First-principles data

RPBE//rev-vdW-DF2 predicts that Al(CH3)3 adsorbed on Al/Ni-terminated NiAl(110) precovered with 3.0 (EtCp) per nm² (1.64 nm² cell) (remark: the same calculation in rev-vdW-DF2 missed its lab check on clean surfaces; it may split as it lands; the clean surface's cell may differ in width; it binds differently on the clean surface) has an E$_{ads}$ − E$_{ads}$(clean surface), positive if weaker of 0.20 eV.
r2SCAN meta-GGA gives a Zn atom (bonded to 4 O; 3.95 Å from the defect) at interstitial H (charge -1; as H on metal; nearest metals In at 1.7 Å, Ga at 1.8 Å, Ga at 2.5 Å, Zn at 3.1 Å and Ga at 3.4 Å) in non-crystalline In–Ga–Zn oxide with [In]:[Ga]:[Zn] = 1:2:1 (remark: such values missed their lab check; a learned potential made the glass; usually not the lowest form at this charge; includes a lasting rearrangement of the glass) a ⁶⁷Zn quadrupolar coupling constant C_Q of -22.8 MHz and an electric field gradient asymmetry parameter of 0.79.
BEEF-vdW on rev-vdW-DF2 geometries predicts that an ordered monolayer of the phosphonic acid C6H6F9O3P (R-PO(OH)2 → RPO3H* + H*, R = 1H,1H,2H,2H-perfluorohexyl, H* on a surface anion) on anatase-type TiO$_{2}$ with a clean exposed (101) plane (packing density 3.45 molecules/nm², 2 per supercell) (remark: not checked against measurements) has an energy change per molecule on reaction of the gas with the uncoated surface (negative if energy is released) of -2.21 eV.
HISS predicts that a regular O atom (as a self-trapping site) near the interface of amorphous HfO2 on amorphous SiO2 (4.6 Å into the amorphous HfO2 from interface 2, at a site bonded to 2 Hf, Fermi level at the VBM of amorphous HfO2) (remark: one site in one model; not checked against measurements) has a formation energy from the neutral site as built, charge +1 of -0.91 eV and a formation energy from the neutral site as built, charge 0 of 0.00 eV.
r2SCAN meta-GGA gives Be replacing Ga (Be$_{\mathrm{Ga}}$) in zinc-blende GaAs (q = -1) a ⟨q$_{Bader}$⟩ over 4 As atoms at 2.3 Å from the defect centre of -0.91 e, a ⟨q$_{Bader}$⟩ over 8 Ga atoms at 3.9 Å from the defect centre of 0.66 e and a ⟨q$_{Bader}$⟩ over 3 Ga atoms at 4.0 Å from the defect centre of 0.66 e.
DD-PBE0 on HSE06 geometries gives Mg on Hf's site next to N on O's site in HfO2 (Pca21) (charge +2, spin 1/2, on the O site with 3 Hf at a mean 2.10 Å, about C1 symmetry, nucleus: Hf with 7 O at 2.08 to 2.28 Å, 3.02 Å from the atom with the most spin) (remark: the electron may be partly the host's own) an atomic spin population (Voronoi partitioning) of 0.011 electrons.
RPBE on rescaled rev-vdW-DF2 geometries gives outward migration of atomic carbon at the aluminum-terminated (110) surface of Al$_{3}$Ta (1.4 C/nm², subsurface (≤ 2.15 Å deep) → surface, most stable site of each) (remark: not checked against measurements) an overall electronic energy barrier (w/o ZPVE) of 1.83 eV.
optB88-vdW//rev-vdW-DF2 gives adsorbed SiHCl$_{3}$ on tetragonal MoSi$_{2}$(112) (Si termination, 19.4 Mo/nm² preadsorbed) (cell cross-section 1.24 nm^2) (remark: the same calculation in rev-vdW-DF2 missed its lab check on clean surfaces; an adsorbed state may be short-lived; it may split as it lands) an E$_{ads}$ (negative if bound) of -1.22 eV.
HISS gives amorphous indium gallium zinc oxide (In:Ga:Zn = 3:2:1 in atomic ratio) with interstitial oxygen (relative to (1/2)O$_{2}$ with E$_{F}$ at the CB minimum, site whose relaxed q = 0 state is a peroxy group, bonds in Å: first O to Ga 1.88 and In 2.26, second O to In 2.10 and 2.24) (remark: a learned potential made the glass; not checked against measurements, and a related check on crystals missed; one site in one model) a formation energy in charge state 0 of 0.58 eV and a formation energy in charge state -2 of -1.89 eV.
HSE06 hybrid DFT predicts that a C vacancy near the interface of SiO2 on 4H-SiC(1-100) (0.2 Å into the 4H-SiC from interface 2, at a site bonded to 1 O + 3 Si) (remark: one site in one model; the defect moves or rebonds away from this site; includes a wider rearrangement of the stack; this method missed its lab check) has a (+2/0) charge transition level above the VBM of 4H-SiC of 0.31 eV, a (+2/0) level below E$_{C}$ of 4H-SiC of 2.82 eV, a thermodynamic charge-state transition energy (+2/0) measured from the valence band top of amorphous SiO$_{2}$ of 2.81 eV and a conduction band minimum of amorphous SiO$_{2}$ minus the (+2/0) charge transition level of 4.66 eV.
rev-vdW-DF2//r2SCAN+rVV10 gives the reaction Zr(PEt3)* + 4 F* → ZrF4(PEt3)(g) at the added Zr atom (originally bonded to 6 F) on β-ZrF$_{4}$(100) with one extra ZrF$_{4}$ unit (1.54 nm^2 surface supercell) (remark: not checked against measurements; a state may be metastable) an energy change on desorption of the etch product of 1.79 eV.
transition-state theory on rev-vdW-DF2//r2SCAN+rVV10 predicts that the etch step (*Ge)3GeBr + H2O(g) → (*Ge)2GeBr(OH) + *GeH (H2O breaking the Ge-Ge back bond) on Br-terminated Ge(111) with one Br per top-layer Ge atom (1.25 nm^2 surface supercell) (remark: r2SCAN+rVV10 missed its lab check on barriers) has a base-10 logarithm of the forward rate per unoccupied site in s⁻¹, from the gas at 1 Torr, 25 °C of -37.5, a base-10 logarithm of the forward rate per unoccupied site in s⁻¹, from the gas at 1 Torr, 250 °C of -20.5, a base-10 logarithm of the forward rate per unoccupied site in s⁻¹, from the gas at 1 Torr, 600 °C of -11.3 and a common logarithm of the elementary-step rate constant in s⁻¹ at 25 °C, referenced to the adsorbed state of -30.6.